Simulation summary

With HSE06, we obtain for rhombohedral ScNaS2 in R-3m (on the lattice of ScInS2) a calculated band gap of 2.65 eV.
With r2SCAN, we obtain for orthorhombic copper germanium telluride (Cu2GeTe3) in Imm2 a volume of 26.8 Å³/atom.